Computed values

compound & symmetry & case & functional & substitution energy E$_{sub}$ [eV] \\
\hline
PbZnS2 & R3m & Br substituting for S (3-fold site), 1 in 14 & r2SCAN+rVV10 & 0.3 \\